[r2SCAN+rVV10//rev-vdW-DF2] the reaction CNH* → NH* + C* on Si-terminated Mo3Si(110) (remark: the same calculation in rev-vdW-DF2 missed its lab check): activation barrier from the adsorbed reactant = 1.17 eV
[RPBE//rev-vdW-DF2] surface reaction BHCl₂_ads → BCl₂_ads + H_ads on single-crystal Ir(111) (remark: the saddle is mainly another motion than the bond's breaking): activation barrier from the adsorbed reactant = 0.19 eV, energy of the transition state relative to the gas-phase reactant = 0.03 eV
[r2SCAN+rVV10//rev-vdW-DF2] reaction Al(EtCp)* → Al* + (EtCp)* on Al-terminated RuAl(100) (remark: the same calculation in rev-vdW-DF2 missed its lab check; DFT didn't follow the whole path): activation barrier from the adsorbed reactant = 0.87 eV, energy of the transition state relative to the gas-phase reactant = -0.42 eV
[optB88-vdW//rev-vdW-DF2] decomposition of adsorbed SiClCH₃ to adsorbed CH₃ and adsorbed SiCl on the Ni(111) surface (remark: the same calculation in rev-vdW-DF2 missed its lab check): activation barrier from the adsorbed reactant = 0.85 eV
[optB88-vdW//rev-vdW-DF2] dissociation of cyclo[C(CH₃)(SiI)CHCHCHCH]* into cyclo[C(CH₃)(Si)CHCHCHCH]* and I* on the Si-terminated PtSi(011) surface (axes b < a < c) (remark: the same calculation in rev-vdW-DF2 missed its lab check; the saddle has no imaginary mode on a rigid slab): activation barrier from the adsorbed reactant = 0.06 eV
[RPBE//rev-vdW-DF2] the reaction CH3CHO* → CH3CO* + H* on Ru/Si-terminated CsCl-type RuSi(110): activation barrier from the adsorbed reactant = 0.42 eV, energy of the transition state relative to the gas-phase reactant = 0.48 eV
[r2SCAN+rVV10//rev-vdW-DF2] reaction Cu(iPr-amd)* → Cu(CH3CH(CH2)NC(CH3)NCH(CH3)CH3)* + H* on Al-terminated θ-CuAl2(001) precovered with 21.9 Cu per nm², 1.83 nm² cell, iPr-amd: N,N'-diisopropylacetamidinate (remark: the same calculation in rev-vdW-DF2 missed its lab check on clean surfaces' barriers; the surface itself rearranges; the layer rearranges into a lower form than its reference; counts from the reactant's rearranged layer; the top may be too high, as its layer is in a higher form than the reactant's; the layer is metastable): activation barrier from the adsorbed reactant = 1.10 eV
[rev-vdW-DF2] surface reaction CH₃CH₂C(O)CCHC_ads → CH₃CHC(O)CCHC_ads + H_ads on single-crystal Mo(110) (remark: this method missed its lab check): activation barrier from the adsorbed reactant = 0.67 eV